Computed values

ωB97M-V//ωB97X-D3(BJ) gives gaseous SiF2(NiPr2)⁺ (cation of: (diisopropylamido)difluorosilicon) a multiplicity of the electronic ground state of 1.